Crystal  Space group  Case  Method  Remark  Result
H on O's site in a stack of amorphous HfO2 and amorphous SiO2 between TiN(001) electrodes with 1.7 more O per nm²  -  2.1 Å from the electrode's outer plane at interface 2 (with the amorphous SiO2), at a site bonded to 1 Si + 1 Ti, 8.6×10¹³ per cm²  r²SCAN  one site in one model  number of electrons transferred from the defect to the electrode (Bader) 0.51; shortest bond length of the H atom, to Si 1.500 Å; net atomic charge of H from Bader analysis -0.73 e
excess Mg atom in non-crystalline Zn2SiO4  -  charge: +2, configurational average over supercells  r²SCAN  a learned potential made the glass  Q_Bader(Mg) at the initial minimum of the migration path 1.77 e; total magnetic moment in the initial state of migration 0.0 μB; closest-atom distance from Mg at the starting site for migration 2.00 Å; lattice strain energy of the amorphous network before the migration jump 3.64 eV
amorphous In-Ga-Zn-O (In:Ga:Zn = 1:3:6)  -  Zn atom (bonded to 4 O at 1.93 to 2.00 Å), defect-free, melt-quenched sample 7  HSE06 on r²SCAN geometries  such values missed their lab check; a learned potential made the glass  ⁶⁷Zn C_Q -15.1 MHz
amorphous In-Ga-Zn oxide (In:Ga:Zn = 3:1:1)  -  O atom (bonded to 1 In and 2 Ga; 2.50 Å from the defect) at an O vacancy with one H 2.7 Å away (charge -1; as H on metal; the missing O was bonded to 2 In and 1 Ga; the metals nearest to the vacant site are In at 1.5 Å, Ga at 1.7 Å, In at 2.9 Å, Zn at 3.2 Å and In at 3.3 Å)  r²SCAN  not checked against measurements; a learned potential made the glass; metals trap two of the electrons, and in HSE06 such forms are almost never as stable as charge +1; includes a lasting rearrangement of the glass; without the cell's charged background, about 0.2 eV higher per unit of positive charge; with the core hole its sign may differ  initial-state contribution to the O 1s binding energy shift from the average over O atoms in the defect-free film -0.29 eV; initial-state O 1s core-level binding energy shift relative to the same atom in the defect-free structure 0.05 eV
orthorhombic (Pca2_1) Hf0.5Zr0.5O2(001) ferroelectric capacitor with Ir(111) electrodes at zero bias  -  8-cation-plane slab with ordered cations, fcc Ir epitaxially strained to the slab, atomically abrupt contacts, no domain walls, zero of polarization at cubic fluorite  PBEsol on r²SCAN+rVV10 geometries  the same calculation in HSE06 missed its lab check; the electrode is strained by up to 6.7%  hole injection barrier at the electrode to which the polarization points 1.24 eV
clean (111) surface of iridium  -  surface Ir atom (bonded to 9 Ir, and to O of the adsorbate; 0.1 Å above the adsorbate-free surface's top heavy atom; one of 5 alike) beside the adsorbed product of the step RuO4 → RuO3* + O*, at a coverage of 0.98/nm²  RPBE ΔSCF on r²SCAN+rVV10 geometries  its lab check passed, but had no case like this; the product may have lower forms  Ir 4f7/2 core-level binding energy relative to E_F (calibrated against one experimental peak) 60.63 eV; Ir 4f7/2 core-level shift with respect to the substrate line -0.18 eV
bare (001) surface of the monoclinic polymorph of WO3  -  ordered monolayer of the thiol C7H8S (R-SH → RS* + H*, R = benzyl, H* on a surface anion)  rev-vdW-DF2  not checked against measurements; a small difference, which magnifies errors; at one density or more, protons moved, so the layer isn't quite the equation's product  reaction energy per additional molecule as coverage goes from 1.84 to 3.69 nm⁻² (negative if favourable) -1.5 eV
Hacac adsorbed on Al-terminated Ni2Al3(10-11)  -  Hacac: acetylacetone (enol)  detailed balance with unit sticking on optB88-vdW//rev-vdW-DF2  the same calculation in rev-vdW-DF2 missed its lab check on binding energies  log10(k_des/s⁻¹) at 200 °C -11.6; log10(k_des/s⁻¹) at 300 °C -6.2; log10(k_des/s⁻¹) at 400 °C -2.4
clean (110) surface of tungsten  -  C atom (bonded to H and 2 C; one of 2 alike) of intact adsorbed MgCp2, at a coverage of 0.88/nm²  PBEsol ΔSCF on r²SCAN+rVV10 geometries  not checked against measurements; partly dissociated, with a bond stretched by over 18%  core-level C 1s binding-energy shift (relative to C bonded to H, 2 C and Mg in gaseous MgCp2, after adding the adsorbate-free surface's work function) -0.80 eV
amorphous Ga-Zn oxide (Ga:Zn = 1:2)  -  Ga atom (bonded to 4 O; to 5 O without the defect; 3.56 Å from the defect) at an O vacancy (charge +2; the missing O was bonded to 1 Ga and 2 Zn; nearest metals Zn at 1.8 Å, Ga at 1.9 Å, Zn at 2.2 Å, Ga at 3.1 Å and Zn at 3.4 Å)  LAK on r²SCAN geometries  such values missed their lab check; a learned potential made the glass; includes a lasting rearrangement of the glass  ⁷¹Ga QCC (C_Q) -12.9 MHz
HfN  Fm-3m  In migration by the vacancy mechanism, on N's site, paired with a vacancy of N  PBEsol on r²SCAN geometries  the same calculation in r2SCAN missed its lab check  activation energy of diffusion at a fixed vacancy concentration 3.00 eV
β-Ga2O3  C2/m, #12  Ca_Ga–V_O center, O site with 3 Ga neighbours at a mean 1.91 Å and Ga site with 6 O neighbours at a mean 2.00 Å, magnetic moment 1 μ_B at q = 0 and 0 μ_B at q = -1, metastable configuration at q = -1  HSE06  one charge is never the lowest (negative U); the host also self-traps holes; such values missed their lab check  emission linewidth at 0 K for hole capture by the -1 charge state 0.52 eV
the reaction Ru(acac)2(CO)2(g) + Al(CH3CH(CH2)CH3)3(g) → RuAl(s) + 9/2 CH3C(CH2)CH3(g) + 6 CO(g) + 5/2 H2(g)  -  acac: acetylacetonate  ωB97M(2) with measured sublimation enthalpies and rev-vdW-DF2's formation energy of the solid  the same calculation in ωB97M-V missed its lab check  reaction enthalpy at 298 K 5.38 eV
wurtzite GaN with Mg on 8.33% of the cation sites and Hf on 8.33% of the cation sites  -  (0001) film at -2% biaxial strain, one quasi-random Ga40Mg4Hf4N48 cell, uniform polarization reversal through the layered hexagonal structure  HSE06 on r²SCAN+rVV10 geometries  -  calculated electronic band gap (at the transition state) 2.99 eV
clean (111) surface of rhodium  -  C atom (bonded to O and Co; one of 2 alike) of intact adsorbed dicobalt hexacarbonyl tert-butylacetylene, at a coverage of 1.01/nm²  PBEsol ΔSCF on r²SCAN+rVV10 geometries  not checked against measurements; partly dissociated, with a bond stretched by over 18%; at best metastable, as a reacted form is lower  core-level C 1s binding-energy shift (relative to C bonded to O and Co in gaseous CCTBA, a mean over 6 such atoms, after adding the adsorbate-free surface's work function) -2.30 eV
a-InGaZnO4 at a low density of 4.75 g/cm³  -  In atom (neighbours O at 2.17, 2.18, 2.20 and 2.30 Å; nearest metal Zn at 3.07 Å; 5.39 Å from the defect) with the most spin in its sphere at an O vacancy (charge +1; the missing O was bonded to 1 In, 1 Ga and 2 Zn; nearest metals Ga at 2.0 Å, In at 2.1 Å, Zn at 2.7 Å, Zn at 2.8 Å and In at 3.3 Å)  HSE06 on r²SCAN geometries  a learned potential made the glass; this form is never the stable one in HSE06  s contribution to the local spin moment in the PAW sphere 0.136 electrons; spin-up minus spin-down p occupancy of the atom's PAW sphere 0.042 electrons; d contribution to the atomic spin moment inside the PAW sphere 0.009 electrons
amorphous In-Ga-Zn-O (In:Ga:Zn = 2:1:2)  -  O atom (bonded to 2 In, 1 Ga and 1 Zn; 3.73 Å from the defect) at interstitial H (charge -1; as a hydroxyl; nearest metals Zn at 2.6 Å, Zn at 2.7 Å, In at 2.7 Å, Ga at 3.0 Å and Zn at 3.2 Å)  r²SCAN  such values missed their lab check; a learned potential made the glass; it may ionize in a larger cell; metals trap two of the electrons, and in HSE06 such forms are almost never as stable as charge +1; includes a lasting rearrangement of the glass  NQCC C_Q for ¹⁷O -1.86 MHz; EFG asymmetry parameter η 0.54
monoclinic HfO2  P21/c  Sn on Hf's site next to Ta on Hf's site, net spin 0 μB at charge -1 and 1 μB at charge -2, in a metastable form at charge -1  HSE06  such barriers missed their lab check, and real ones can be far lower  classical e⁻ capture barrier (CCD curve crossing, q_initial = -1) 0.00 eV; Marcus barrier for conduction-band electron capture by the -1 charge state 0.00 eV
single W adatom on Al(111) with Ag in a quarter of its top layer  -  -  transition-state theory on RPBE  not checked against measurements; the adatom is metastable, as it's lower once it enters or rearranges the surface; functionals disagree on its spin; the added element's arrangement is assumed; the prefactor is assumed, and may be tenfold off  hopping rate per path in the easiest direction at 25 °C 1.8e+07 s⁻¹; hopping rate per path in the easiest direction at 100 °C 3e+08 s⁻¹; hopping rate per path in the easiest direction at 250 °C 7.7e+09 s⁻¹; hopping rate per path in the easiest direction at 400 °C 5e+10 s⁻¹
bare cubic TaN(100), distorted  -  surface Ta atom (bonded to 5 N, and to F of the adsorbate; 0.7 Å below the adsorbate-free surface's top heavy atom; one of 3 alike) beside intact adsorbed SiF4, coverage 0.65 per nm²  RPBE ΔSCF on r²SCAN+rVV10 geometries  its lab check passed, but had no case like this; the thin slab distorts; the surface is metastable, as it has a lower form; partly dissociated, with a bond stretched by over 18%; the slab is probably too thin, so it may be 0.4 eV off  Ta 4f7/2 core-level shift with respect to the substrate line -0.01 eV
the aqueous cleavage of the Si-O bond of Si(OH)-O at a bridgehead of the cage Si(OSiH2O)3SiH (a cluster model of SiO2) by water (helped by H3PO4)  -  3 further explicit waters, etchant at 1 mol/L, an alternative to the lowest path found, associative path  ωB97M-V/C-PCM//B3LYP-D4  this method missed its lab check  Δ‡G at 25 °C (greatest increase from the reactants or any preceding local minimum) 99.1 kJ/mol
amorphous In-Zn oxide (In:Zn = 2:1)  -  O atom (bonded to 3 In and 1 Zn; 3.44 Å from the defect) at interstitial H (charge -1; as a hydroxyl; nearest metals In at 2.5 Å, Zn at 2.5 Å, In at 2.6 Å, In at 2.7 Å and In at 3.0 Å)  LAK on r²SCAN geometries  such values missed their lab check; a learned potential made the glass; it may ionize in a larger cell; metals trap two of the electrons, and in HSE06 such forms are almost never as stable as charge +1; the sign means little, as η is near 1  NQCC C_Q for ¹⁷O 1.19 MHz
bilayer of ZrSSe (Se-Zr-S from the bottom) on GaSe with its upper layer shifted 5/12 of the cell's long diagonal from AbbA AcB stacking  -  letters read from the bottom, capitals for anions, all layers strained to one lattice, AbbA BaC stacking at 1/3  r²SCAN+rVV10  not checked against measurements  E_rel (reference stacking: AbbA BaC) 5.43 meV per unit cell; vertical separation between the closest atomic planes of neighboring layers 3.315 Å; out-of-plane potential difference (top minus bottom, in vacuum) 19.3 mV
3-atom tungsten cluster on the bare (110) surface of rutile TiO2  -  not reacted with the substrate  rev-vdW-DF2  the same calculation in r2SCAN+rVV10 missed its lab check; rests on an intact structure that is metastable against reacting with the surface; depends on the slab's thickness  ΔE(upright or heaped − flat-lying) -0.08 eV
P on Si's site with added H near the interface of HfO2/SiO2 on Si(001)  -  3.1 Å into the silicon from its upper (001) interface with SiO2 (interface 1)  r²SCAN  one site in one model; one charge is only metastable; the passivant doesn't stay bonded at the defect; the same calculation in HSE06 missed its lab check  thermodynamic charge-state transition energy (+2/+1) from the top of the silicon valence band -0.03 eV; thermodynamic charge-state transition energy (+2/0) from the top of the silicon valence band -0.06 eV; thermodynamic charge-state transition energy (+1/0) from the top of the silicon valence band -0.09 eV
F dopant at the O site of amorphous In-Ga-O with cation ratio In:Ga = 2:1  -  O site, originally CN = 4 with r(Ga–O) = 1.92, 1.93 Å and r(In–O) = 2.12, 2.17 Å  HSE06 (relaxed in HSE06)  a learned potential made the glass; not checked against measurements; one site in one model  Fermi level, counted upwards from the conduction band minimum, at which the ion takes two electrons and parts into a neutral O vacancy and a distant ion (charge +1) 0.71 eV
first TS of Si-N bond scission by the HF2⁻ ion in aqueous solution (Si(OH)3-NH2 cluster model of silicon nitride)  -  2 further explicit waters, etchant at 1 mol/L, associative path; at this point: Si-F forms  ωB97M-V/SMD//B3LYP-D4  -  WBI of the Si–N bond to the leaving group 0.49; charge of the central Si in Knizia's intrinsic atomic orbital scheme 1.90 e; intrinsic atomic orbital (IAO) charge of the departing nitrogen -0.78 e; Wiberg index of the developing Si···F bond 0.15
B-O5Ta2  C2/c, #15  point defect B_O, Wyckoff position 8f, coordinated by 2 Ta at 1.92 Å on average  r²SCAN  -  net atomic charge of B from Bader analysis, defect charge state +5 2.44 e; net atomic charge of B from Bader analysis, defect charge state +3 1.34 e; net atomic charge of B from Bader analysis, defect charge state -2 -0.14 e; net atomic charge of B from Bader analysis, defect charge state -3 -0.17 e
amorphous HfO2 sandwiched between TiN(001) electrodes  -  O atom (bonded to 3 Hf at 1.99 to 2.31 Å; 2.7 Å from the defect's centre; 4.0 Å into the amorphous HfO2 from the electrode's outer plane) at interstitial O (1.9 Å into the amorphous HfO2 from the electrode's outer plane) in a stack  r²SCAN  one small model of the interface; the stack has a lower, rebuilt form; includes a wider rearrangement of the stack; atoms move off their sites  ground-state net Bader charge on the oxygen atom -1.31 e; number of screening electrons drawn onto the core-hole atom in states within roughly 1 eV of the Fermi energy 0.00
HF attack on a Zr(OH)3-OZr(OH)3 cluster representing ZrO2 with Zr–O bond rupture in aqueous medium  -  6 additional explicit waters, etchant concentration 1 mol/L, via initial coordination of the entering group to the metal  LC-ωPBE-D3(BJ)/SMD//B3LYP-D4  this method missed its lab check; includes the metal's uptake of water; the metal may hold too few waters; forms with a further bridge, which can be much lower, were left out  free energy of intermediate 3 with respect to the isolated reactants at 25 °C (bond not yet cleaved, metal bearing a new group other than water) -94.3 kJ/mol; product-complex free energy at 25 °C, referenced to the free reactants -118.1 kJ/mol
amorphous indium gallium oxide with an atomic In:Ga ratio of 1:2  -  O atom (bonded to 2 In and 1 Ga; 2.60 Å from the defect) at an O vacancy (charge +2; the missing O was bonded to 2 In and 1 Ga; nearest metals Ga at 2.0 Å, In at 2.1 Å, In at 2.5 Å, In at 3.0 Å and In at 3.2 Å)  r²SCAN  such values missed their lab check; a learned potential made the glass  NQCC C_Q for ¹⁷O 4.52 MHz; EFG asymmetry parameter η 0.44
4H-SiC  P63mc  F on C's site next to vanadium (V, which isn't a vacancy) on Si's site, 4H polytype, charge +2, spin 1, on the hexagonal site of C and the quasi-cubic site of Si, about C1 symmetry, nucleus: Si with 4 C at 1.86 to 1.89 Å, 3.09 Å from the atom with the most spin  PBEsol on HSE06 geometries  the isotropic part lacks core polarization  isotropic HFCC of ²⁹Si -19.0 MHz; ²⁹Si dipolar hyperfine coupling T (A∥ = a_iso + 2T) -0.96 MHz